Calculated properties

formula; case; method; remark; transition level above valence band of β-Ga2O3 (+1/0) [eV]; transition level above valence band of β-Ga2O3 (+1/-1) [eV]
interstitial H near the interface of amorphous Al2O3 on β-Ga2O3(-201); 0.2 Å into the β-Ga2O3 from interface 1, bonded to 1 O at charge +1, bonded to 3 Al at charge -1; r2SCAN; "one site in one model; one charge is only metastable; the same calculation in HSE06 missed its lab check"; 4.87; 3.43